First-principles data

compound, space group, case, functional, remark, result
polar Pca2₁ Hf0.5Zr0.5O2 with cation-site fractions of 6.25% Y and 6.25% Ta, -, "biaxially strained (0%) (001) film, single Hf14Zr14Y2Ta2O64 SQS, coherent polarization reversal through the tetragonal structure", HSE06 on r²SCAN+rVV10 geometries, not checked against measurements, switching barrier 53.2 meV per formula unit
vacuum-separated ZrO2 (111) slab containing 6 cation planes and constructed from the non-centrosymmetric orthorhombic structure (space group Pca2_1), -, "polar c axis, 1×2 supercell, 2 OH⁻ adsorbed on the positive surface and as many H⁺ on the negative, 2 La substituting for Zr and 1 O vacancy, all per 92 Å² cell, dopants in the central layers", r²SCAN+rVV10, not checked against measurements; sensitive to the arrangement of H; the k-mesh can miss a band edge, ionisation energy (polarization's positive face) 5.77 eV; ionisation energy (polarization's negative face) 6.31 eV; electron affinity (polarization's positive face) 2.09 eV; electron affinity (polarization's negative face) 2.62 eV; computed band gap (counting any surface states) 3.7 eV
bare m-HfO2(-111), -, "band of the skeletal bend at Si bonded to two C, N and O (mixed with the skeletal bend at Hf bonded to N and six O; the lower in wavenumber of 2 such; one mode per cell) at the reacting site after the step SiMe2(NMe2)2 → SiMe2(NMe2)* + NMe2*, 1.3 nm² supercell", r²SCAN+rVV10, "not checked against measurements; the product may have lower forms; less sure, as it couples to atoms that were held", "infrared intensity (per cell, field normal to the surface) 0.1 km/mol"
monoclinic ZrO2, P21/c, "Al on Zr's site next to Sc on Zr's site, charge -1, spin 1/2, about C1 symmetry, nucleus: Zr with 7 O at 2.05 to 2.30 Å, 4.76 Å from the atom with the most spin", r²SCAN on HSE06 geometries, this charge is never the stable one; the isotropic part lacks core polarization; in a test radical the isotropic part was over 25% off the all-electron value, axial ⁹¹Zr hyperfine coupling b (A∥ = a + 2b) -0.56 MHz
β-Si3N4(0001) functionalized with NH2 at 6.0/nm² and NH at 6.0/nm², -, "band of the symmetric N-H stretch of weakly hydrogen-bonded NH2 bonded to Si (5 modes per cell) at the reacting site before the step N-MoF5* + N2H4 → N-MoF4(NHNH2)* + HF (earlier: MoF6 binds at N-H and loses F as HF; one surface proton had also moved), 1.5 nm² supercell", DFT-PBEsol, "not checked against measurements; rough, from few k-points", "infrared intensity (per cell, summed over both in-plane directions) 460 km/mol"
wurtzite aluminium nitride, "P63mc, No. 186", "point defect Tc_{Al}, spin state with total moment 4 μB for defect charge 0 and 5 μB for defect charge -1, metastable form of the defect at charge 0", DFT-HSE06, "such barriers missed their lab check, and real ones can be far lower", classical capture barrier from the configuration-coordinate curves (electron capture at charge 0) 0.37 eV; Marcus capture barrier (electron capture at charge 0) 0.38 eV; Marcus capture barrier (hole capture at charge -1) 1.94 eV
ruthenium substituted for copper at the (112)[1-10] symmetrical tilt grain boundary in theta-CuAl2, -, area per solute atom of 0.83 nm², RPBE, not checked against measurements; the fracture surfaces are metastable, Rice-Wang change in the work of separation per solute atom (negative if embrittling) (solute left where the cleavage finds it) 1.05 eV
amorphous In-Ga-Zn-O (In:Ga:Zn = 1:4:1), -, "O atom (bonded to 1 In and 2 Ga; 2.43 Å from the defect) at an O vacancy (charge +2; the missing O was bonded to 3 Ga; nearest metals Ga at 1.6 Å, Ga at 2.3 Å, Ga at 3.0 Å, Ga at 3.2 Å and Ga at 3.3 Å)", HSE06 on r²SCAN geometries, "such values missed their lab check; a learned potential made the glass; includes a lasting rearrangement of the glass; the sign means little, as η is near 1", quadrupole coupling C_Q of ¹⁷O -6.20 MHz
clean Si(100)-p(2×2) buckled-dimer surface after addition of 5.1 HBr per nm², -, "recoil ejection of H from the surface, H atom 1.07 Å below the topmost atom, with 1 H-Si bond to the surface, recoil along the outward surface normal, 1.18 nm² cell, 0 K", r²SCAN molecular dynamics, not checked against measurements, outward kinetic energy left to the H once it has escaped (estimated after a recoil of 3.932 eV) 0.07 eV; outward kinetic energy left to the H once it has escaped (estimated after a recoil of 4.148 eV) 0.12 eV; outward kinetic energy left to the H once it has escaped (estimated after a recoil of 5.316 eV) 1.44 eV
a Si dangling bond (backed by three N) with added SH near the interface of Si3N4 on the polar faces of GaN, -, "1.0 Å into the amorphous Si3N4 from interface 2, the N face, (000-1), of GaN against Si3N4", DFT-r2SCAN, "one site in one model; the site was built around H, so may be tight; a lower structure may be missing; a nearby site is lower; a lower state of another sort isn't counted; not checked against measurements", binding energy (positive if bound) relative to a free SH radical (charge +1 before and after) 0.90 eV
elementary step Ni(CO)4* → Ni(CO)3* + CO* over the Ni/Si termination of NiSi(111) after deposition of 7.8 Ni atoms per nm², -, 1.16 nm² surface supercell, rev-vdW-DF2, the saddle is mainly another motion than the bond's breaking, Ni-C distance in the transition state (breaking bond) 2.01 Å; magnitude of the transition state's imaginary frequency (rigid slab) 28 cm-1; net Bader charge on the adsorbate in the transition state -0.65 e; zero-point correction to the forward barrier -0.01 eV
otherwise adsorbate-free InAs(110) surface, -, "reaction AsH2C(CH3)3(g) + CH3* → AsHC(CH3)3* + CH4(g) (exchange with a surface group; the molecule's H atom bonds to the surface group's C atom, and the rest of the molecule stays on the surface) at a surface In atom, with an H-terminated As neighbour, 1.57 nm² supercell", rev-vdW-DF2//r²SCAN+rVV10, not checked against measurements, activation barrier (from the adsorbed state) 1.03 eV; transition-state energy (relative to the separated reactants) 0.21 eV; reverse barrier (from the adsorbed products) 1.48 eV
O vacancy near the interface of monoclinic-phase HfO2(001) on an amorphous SiO2 layer, -, "depth 0.8 Å into m-HfO2 measured from interface 2, 2 Hf neighbours", DFT-r2SCAN, one site in one model; a lower state of another sort isn't counted; the same calculation in HSE06 missed its lab check, effective correlation energy U (charge +1) 0.62 eV
"Hf0.25Zr0.75O2 + 12.5 at.% Gd (cation basis), orthorhombic Pbca, antipolar, with 3.12% of O sites empty to balance the dopant charge", -, "0 GPa, Zr21Hf7Gd4O62 quasirandom supercell, single configuration", HSE06 on r²SCAN+rVV10 geometries, not checked against measurements; the polar phase is strongly distorted; a more distorted form of the stress-free polar phase is lower; 4f levels left out, highest filled level relative to the polar Pca21 phase's (aligned at the anions) -0.14 eV; lowest empty level relative to the polar Pca21 phase's (aligned at the anions) -0.08 eV
amorphous indium gallium oxide with an atomic In:Ga ratio of 3:1, -, "In atom (neighbours O at 2.17, 2.24, 2.24, 2.24 and 2.31 Å; nearest metal Ga at 2.96 Å; 1.95 Å from the defect) with the most spin in its sphere at an O vacancy with one H 3.2 Å away (charge 0; as H on metal; the missing O was bonded to 4 In; the metals nearest to the vacant site are In at 1.9 Å, In at 2.0 Å, In at 2.4 Å, In at 3.8 Å and In at 3.8 Å)", DFT-r2SCAN, a learned potential made the glass; it may ionize in a larger cell; this form is never the stable one in HSE06, net s spin on the atom (in its PAW sphere) 0.125 electrons; net p spin on the atom (in its PAW sphere) 0.057 electrons; net d spin on the atom (in its PAW sphere) 0.005 electrons
alpha-quartz silicon(IV) oxide, "P3221, No. 154", "Ge_{Si}–Na_{i}, charge 0, spin 1/2, about C1 symmetry, nucleus: Na with 6 O at 2.19 to 2.41 Å, part of the defect, 2.76 Å from the atom with the most spin", PBEsol on HSE06 geometries, this charge is never the stable one, quadrupole coupling eQVzz/h of ²³Na -3.58 MHz; net spin on the atom (in its Voronoi cell) 0.002 electrons
amorphous In-Ga-Zn-O (In:Ga:Zn = 2:1:2), -, "O atom (bonded to 2 Ga and 1 Zn; 2.91 Å from the defect) at an O vacancy with one H 3.5 Å away (charge -1; as H on metal; the missing O was bonded to 1 In, 1 Ga and 1 Zn; the metals nearest to the vacant site are Zn at 1.7 Å, In at 1.9 Å, In at 2.4 Å, Zn at 3.3 Å and In at 3.4 Å)", DFT-r2SCAN, "such values missed their lab check; a learned potential made the glass; it may ionize in a larger cell; metals trap two of the electrons, and in HSE06 such forms are almost never as stable as charge +1", quadrupole coupling C_Q of ¹⁷O 4.63 MHz; field-gradient asymmetry η 0.30
CH3OH(ads) → CH3O(ads) + H(ads) on the Rh(100) surface, -, -, rev-vdW-DF2, this method missed its lab check, activation barrier from the adsorbed reactant 0.46 eV; energy of the transition state relative to the gas-phase reactant -0.20 eV
Sn on Mo's site in amorphous MoN, -, mean over sites, DFT-r2SCAN, not checked against measurements; a learned potential made the glass; sites were chosen for an easy hop of the host's atom, binding energy to a neighbouring Mo vacancy (positive if they attract) 0.86 eV
the gas-phase dissociative ionization e⁻ + Pt(CO)2(NMe3) → Pt(CO)(NMe3)⁺ + CO + 2 e⁻, -, -, r²SCAN-D4//ωB97X-D3(BJ), not checked against measurements, thermochemical threshold energy at 0 K 8.69 eV
"rutile-phase SnO2(110), clean", -, "band of the Mo-O stretch of O bonded to Mo (one mode per cell) at the reacting site after the step MoO2Cl2 → MoO2Cl* + Cl*, 1.3 nm² supercell", DFT-PBEsol, such values missed their lab check in r2SCAN+rVV10; the product may have lower forms, harmonic wavenumber 1025 cm-1
gas-phase reaction SiCl3I + HI → SiCl2I2 + HCl, -, -, transition-state theory with Eckart tunneling on PBE0-D3(BJ)//ωB97X-D3(BJ), the same calculation in ωB97M-V missed its lab check on rates, "log10 of the rate constant in cm³ molecule⁻¹ s⁻¹ (100 °C, high-pressure limit) -35.2; log10 of the rate constant in cm³ molecule⁻¹ s⁻¹ (200 °C, high-pressure limit) -30.5; log10 of the rate constant in cm³ molecule⁻¹ s⁻¹ (300 °C, high-pressure limit) -27.5; log10 of the rate constant in cm³ molecule⁻¹ s⁻¹ (400 °C, high-pressure limit) -25.3"
P42/nmc tetragonal Hf0.5Zr0.5O2 containing 3.12% yttrium and 3.12% phosphorus on the metal sites, -, "0 GPa, Hf15Zr15YPO64 quasirandom supercell, single configuration", HSE06 on r²SCAN+rVV10 geometries, the same calculation in r2SCAN+rVV10 missed its lab check, energy relative to the polar Pca21 phase -23.6 meV per formula unit
zinc-blende gallium monoarsenide, "F-43m, No. 216", "Ga_{As}–v_{As}, spin state with total moment 1 μB for defect charge -2 and 0 μB for defect charge -3, metastable form of the defect at charge -2", DFT-r2SCAN, "one charge is never the lowest (negative U); the same atoms are lower as another defect; such barriers missed their lab check, and real ones can be far lower", classical capture barrier from the configuration-coordinate curves (electron capture at charge -2) 0.00 eV; Marcus capture barrier (electron capture at charge -2) 0.00 eV; Marcus capture barrier (hole capture at charge -3) 0.75 eV